Calculations on a N-on-O substitution in GaInO4Zn [#10] (Ga and Zn ordered in rows, charge 0, spin 1/2, on the O site with 2 Ga and 2 Zn at a mean 2.03 Å, about Cs symmetry, nucleus: O with 2 Ga at 1.88 to 2.20 Å and 2 Zn at 1.97 to 1.98 Å, 2.77 Å from the atom with the most spin, mean of 2 alike) with DD-PBE0 on HSE06 geometries yield an isotropic ¹⁷O hyperfine constant A_iso of -15.1 MHz, a uniaxial hyperfine constant b of the oxygen-17 nucleus (A∥ = a + 2b) of -5.99 MHz, a ¹⁷O NQCC of 2.85 MHz and a spin density integrated over the atom's Voronoi cell of 0.032 electrons.
With DD-PBE0 on HSE06 geometries, we obtain for C on O's site in wurtzite ZnO [P63mc] (charge -1, spin 1/2, about C1 symmetry, nucleus: O with 4 Zn at 1.95 to 2.03 Å, 3.24 Å from the atom with the most spin, mean of 2 alike) an isotropic ¹⁷O hyperfine constant A_iso of -12.0 MHz, a uniaxial hyperfine constant b of the oxygen-17 nucleus (A∥ = a + 2b) of -3.58 MHz, a ¹⁷O NQCC of 0.43 MHz and a spin density integrated over the atom's Voronoi cell of 0.020 electrons.
With hybrid DFT (HSE06), we obtain for a Sc-on-Hf substitution in baddeleyite-type HfO2 (charge 0, spin 1/2, about C1 symmetry, nucleus: O with 2 Hf at 2.14 to 2.23 Å and 1 Sc at 2.19 Å, with the most spin) (remark: a lower, rearranged state exists) an isotropic ¹⁷O hyperfine constant A_iso of -44.4 MHz, a uniaxial hyperfine constant b of the oxygen-17 nucleus (A∥ = a + 2b) of -122 MHz, a ¹⁷O NQCC of -14.4 MHz, a η of 0.09, a spin density integrated over the atom's Voronoi cell of 0.825 electrons and an atomic s spin population ρs (PAW sphere) of 0.012 electrons.
With PBEsol on HSE06 geometries, we obtain for an oxygen divacancy in alpha-quartz O2Si (charge -1, spin 1/2, about C2 symmetry, nucleus: O with 2 Si at 1.61 Å, 3.67 Å from the atom with the most spin, mean of 2 alike) an isotropic ¹⁷O hyperfine constant A_iso of -5.41 MHz, a uniaxial hyperfine constant b of the oxygen-17 nucleus (A∥ = a + 2b) of -0.63 MHz, a ¹⁷O NQCC of -5.30 MHz and a spin density integrated over the atom's Voronoi cell of 0.016 electrons.
Calculations on the complex formed by a N-on-O substitution and an O vacancy defect in sapphire (Al2O3) (charge 0, spin 1/2, about C1 symmetry, nucleus: O with 4 Al at 1.85 to 1.97 Å, 3.26 Å from the atom with the most spin) with r2SCAN on HSE06 geometries (remark: in a test radical the isotropic part was over 25% off the all-electron value) yield an isotropic ¹⁷O hyperfine constant A_iso of -15.1 MHz and a uniaxial hyperfine constant b of the oxygen-17 nucleus (A∥ = a + 2b) of -3.26 MHz.
Calculations on a P-on-O substitution in MgO [#225] (charge 0, spin 1/2, about D3d symmetry, nucleus: O with 6 Mg at 2.09 to 2.10 Å, 5.95 Å from the atom with the most spin, mean of 6 alike) with DD-PBE0 on HSE06 geometries yield an isotropic ¹⁷O hyperfine constant A_iso of -0.51 MHz, a uniaxial hyperfine constant b of the oxygen-17 nucleus (A∥ = a + 2b) of -0.28 MHz, a ¹⁷O NQCC of 0.13 MHz and a spin density integrated over the atom's Voronoi cell of 0.001 electrons.
Calculations on an O vacancy defect in cubic O3Y2 [#206] (charge -1, spin 1/2, about C1 symmetry, nucleus: O with 4 Y at 2.24 to 2.30 Å, 4.32 Å from the atom with the most spin) with hybrid DFT (HSE06) yield an isotropic ¹⁷O hyperfine constant A_iso of -9.61 MHz, a uniaxial hyperfine constant b of the oxygen-17 nucleus (A∥ = a + 2b) of -1.79 MHz, a ¹⁷O NQCC of -0.83 MHz, a η of 0.70, a spin density integrated over the atom's Voronoi cell of 0.036 electrons and an atomic s spin population ρs (PAW sphere) of 0.001 electrons.
With r2SCAN on HSE06 geometries, we obtain for a Mg-on-Zr substitution in monoclinic O2Zr (charge -1, spin 1/2, about C1 symmetry, nucleus: O with 2 Zr at 1.99 to 2.02 Å and 1 Mg at 2.14 Å, 2.76 Å from the atom with the most spin) (remark: this charge is never the stable one; in a test radical the isotropic part was over 25% off the all-electron value) an isotropic ¹⁷O hyperfine constant A_iso of -6.00 MHz and a uniaxial hyperfine constant b of the oxygen-17 nucleus (A∥ = a + 2b) of -6.51 MHz.
With PBEsol on HSE06 geometries, we obtain for a vacancy of In next to a vacancy of O in bixbyite In2O3 [Ia-3] (charge 0, spin 1/2, on the In site with 6 O at a mean 2.19 Å, about C1 symmetry, nucleus: O with 3 In at 2.11 to 2.13 Å, 2.99 Å from the atom with the most spin) (remark: this charge is never the stable one) an isotropic ¹⁷O hyperfine constant A_iso of -5.00 MHz, a uniaxial hyperfine constant b of the oxygen-17 nucleus (A∥ = a + 2b) of -12.3 MHz, a ¹⁷O NQCC of 2.92 MHz and a spin density integrated over the atom's Voronoi cell of 0.080 electrons.
With DD-PBE0 on HSE06 geometries, we obtain for a vacancy of Hf next to interstitial H in HfSiO4 [I41/amd] (charge 0, spin 1/2, about C1 symmetry, nucleus: O with 1 Si at 1.70 Å and 1 Hf at 2.40 Å, with the most spin) (remark: this charge is never the stable one) an isotropic ¹⁷O hyperfine constant A_iso of -41.9 MHz, a uniaxial hyperfine constant b of the oxygen-17 nucleus (A∥ = a + 2b) of -132 MHz, a ¹⁷O NQCC of -15.0 MHz and a spin density integrated over the atom's Voronoi cell of 0.899 electrons.
With DD-PBE0 on HSE06 geometries, we obtain for the complex formed by a H interstitial defect and a H interstitial defect in rutile (O2Ti) (charge 0, spin 1, about C1 symmetry, nucleus: O with 3 Ti at 1.89 to 2.04 Å and 1 H at 2.02 Å, 5.73 Å from the atom with the most spin) an isotropic ¹⁷O hyperfine constant A_iso of 2.59 MHz, a uniaxial hyperfine constant b of the oxygen-17 nucleus (A∥ = a + 2b) of -1.26 MHz, a ¹⁷O NQCC of -1.16 MHz and a spin density integrated over the atom's Voronoi cell of 0.012 electrons.
With r2SCAN on HSE06 geometries, we obtain for the complex formed by a N-on-O substitution and a H interstitial defect in β-Ga2O3 (charge +1, spin 1/2, on the O site with 3 Ga at a mean 1.87 Å, about C1 symmetry, nucleus: O with 3 Ga at 1.84 to 1.94 Å, 2.95 Å from the atom with the most spin) (remark: this charge is never the stable one; in a test radical the isotropic part was over 25% off the all-electron value) an isotropic ¹⁷O hyperfine constant A_iso of -5.82 MHz and a uniaxial hyperfine constant b of the oxygen-17 nucleus (A∥ = a + 2b) of -5.19 MHz.